Computed values

Task: estimate the MACE-MPA-0 (machine-learned potential) result for ZnCrTi2 (P4/mmm).
Answer: frequency of the lowest Γ-point optical mode (negative values denote imaginary frequencies) 115.4 cm^-1

Task: estimate the DFT-PBEsol result for Mo5CrTa6 (Immm).
Answer: frequency of the lowest Γ-point optical mode (negative values denote imaginary frequencies) 114.2 cm^-1

Task: estimate the Stillinger-Weber (force field) result for ordered HgTe0.5S0.25Se0.25 (Cm).
Answer: frequency of the lowest Γ-point optical mode (negative values denote imaginary frequencies) 37.96 cm^-1

Task: estimate the SevenNet-0 (machine-learned potential) result for GaTi3Mg2O8 (R-3m).
Answer: frequency of the lowest Γ-point optical mode (negative values denote imaginary frequencies) -40.63 cm^-1

Task: estimate the DFT-r2SCAN result for PtRu (P4/mmm) (shear strain of +2.25% between the [001] and [100] directions).
Answer: frequency of the lowest Γ-point optical mode (negative values denote imaginary frequencies) 152.2 cm^-1

Q: What does DFT-PBEsol give for Al4GeSb2Se (I-42m)?
A: The frequency of the lowest Γ-point optical mode (negative values denote imaginary frequencies) is 68.65 cm^-1.

Task: estimate the MACE-MPA-0 (machine-learned potential) result for Ga4CdO7 (C2/c).
Answer: frequency of the lowest Γ-point optical mode (negative values denote imaginary frequencies) 75.28 cm^-1

Task: estimate the PET-OMat-S (machine-learned potential) result for Mo2TiWO8 (Cm).
Answer: frequency of the lowest Γ-point optical mode (negative values denote imaginary frequencies) 96.66 cm^-1

Task: estimate the PET-OMAD-S (machine-learned potential) result for YMg4Se5 (I4/mmm).
Answer: frequency of the lowest Γ-point optical mode (negative values denote imaginary frequencies) 47.58 cm^-1

Task: estimate the r2SCAN+D3(BJ) result for C26H26Br2N2O3 (P-1).
Answer: frequency of the lowest Γ-point optical mode (negative values denote imaginary frequencies) 15.17 cm^-1

Q: What does DFT-PBEsol give for ordered Mg0.5Hg0.5S0.75Te0.25 (R3m)?
A: The frequency of the lowest Γ-point optical mode (negative values denote imaginary frequencies) is 22.99 cm^-1.

Task: estimate the MACE-MPA-0+D3(BJ) (machine-learned potential) result for Sn3As4 (P-43m) (1 GPa).
Answer: frequency of the lowest Γ-point optical mode (negative values denote imaginary frequencies) 49.49 cm^-1